Simulation summary

When ordered Hf0.5Zr0.5 (space group P-6m2, #187) is calculated with DFT-r2SCAN, the enthalpy of formation is -0.01 eV atom⁻¹. When Ba5Bi5O13 (space group C2) is calculated with r²SCAN+rVV10, the enthalpy of formation is -2.08 eV atom⁻¹. We ran DFT-r2SCAN on Sr7PbMn4Sb4O24 (space group I-4, #82) and found that its enthalpy of formation is -2.37 eV atom⁻¹. We ran DFT-r2SCAN on Ac7Rh5 (space group Cmcm) and found that its enthalpy of formation is -0.62 eV atom⁻¹. When La5AsSe4 (space group I4/mmm) is calculated with r²SCAN+rVV10, the enthalpy of formation is -2.21 eV atom⁻¹. When SrSiN2 (space group Cmce, #64) is calculated with DFT-r2SCAN, the enthalpy of formation is -1.39 eV atom⁻¹. When Sr2PtTe (space group Fm-3m, #225) is calculated with DFT-r2SCAN, the enthalpy of formation is -1.21 eV atom⁻¹. We ran DFT-r2SCAN on PrCu3Ga2 (space group Cmmm, #65) and found that its enthalpy of formation is -0.40 eV atom⁻¹. We ran DFT-r2SCAN on ThCu4Al8 (space group I4/mmm, #139) and found that its enthalpy of formation is -0.30 eV atom⁻¹. When Gd2Te5 (space group Cmcm) is calculated with DFT-r2SCAN, the enthalpy of formation is -1.20 eV atom⁻¹. When Lu8CrGe3O20 (space group P1, #1) is calculated with DFT-r2SCAN, the enthalpy of formation is -3.15 eV atom⁻¹. When Zr2Zn2Al (space group Cmmm, #65) is calculated with DFT-r2SCAN, the enthalpy of formation is -0.43 eV atom⁻¹. When ZnMn2WO6 (space group R3, #146) is calculated with DFT-r2SCAN, the enthalpy of formation is -2.04 eV atom⁻¹. We ran DFT-r2SCAN on BaRhBi (space group C2/m) and found that its enthalpy of formation is -0.70 eV atom⁻¹. When Freon 13 (space group Cmc2_1, #36) is calculated with r²SCAN+rVV10, the enthalpy of formation is -1.59 eV atom⁻¹. We ran DFT-r2SCAN on rock salt magnesium selenide (space group Fm-3m, #225) and found that its enthalpy of formation is -1.46 eV atom⁻¹. In the lab, MgSe (Fm-3m) shows a formation enthalpy of -272 kJ/mol (NaCl type (B1), 298 K).